PtNi$_3$Ge$_4$ (Cmmm), pressurized to 2 GPa by GGA-PBEsol -> density of states N(E) averaged over approximately E$_F$ ± 0.2 eV 0.482 states/eV per atom